First-principles data

r²SCAN+rVV10 predicts that the reaction TiCl4 → TiCl3* + Cl* (dissociative adsorption) on bare InAs(110) (1.57 nm² cell) has a new Ti-As bond length in the product of 2.43 Å and a new Cl-In bond length in the product of 2.38 Å.